- Zr-Ag compound Zr4Ag3 in I4/mmm, No. 139: EAM (force field) G_VRH 25.30 GPa, Young's modulus (Voigt–Reuss–Hill average) 70.61 GPa, C11 120.4 GPa, C12 105.2 GPa, C13 110.4 GPa, C33 119.5 GPa
- V-W-Pd compound V5W3Pd4 in I4mm, No. 107: PET-OMat-S (machine-learned potential) G_VRH 31.05 GPa, Young's modulus (Voigt–Reuss–Hill average) 88.42 GPa, highest phonon frequency at q = 0 for the cell used in the calculation 310.1 cm-1, ΔH_mix relative to V2Pd (P4/nmm) and W2Pd (P4/nmm) 45.32 meV/atom, Hill-averaged Poisson ratio 0.424, aggregate compressional wave velocity VP 4.515 km/s